We ran transition-state theory with Eckart tunneling on PBE0-D3(BJ)//ωB97X-D3(BJ) on the homogeneous gas-phase protolytic reaction between MoF5 and HI producing MoF4I and HF (remark: the same calculation in ωB97M-V missed its lab check on rates) and found that its decadic logarithm of the reaction rate constant in cm³ per molecule per second at 100 °C in the high-pressure limit is -15.0, its decadic logarithm of the reaction rate constant in cm³ per molecule per second at 200 °C in the high-pressure limit is -14.7, its decadic logarithm of the reaction rate constant in cm³ per molecule per second at 300 °C in the high-pressure limit is -14.4 and its decadic logarithm of the reaction rate constant in cm³ per molecule per second at 400 °C in the high-pressure limit is -14.2.
We ran rev-vdW-DF2 on the decomposition of surface-bound CH3CHCHC to surface-bound CH2CHCHC and hydrogen adatom on Ru(0001) and found that its C-H bond length in the transition state (breaking bond) is 1.38 angstrom, its imaginary frequency of the transition state (magnitude, rigid slab) is 577 cm^-1, its transition-state net Bader charge of the adsorbate is -0.62 e and its ZPE difference between transition state and initial state is -0.12 eV.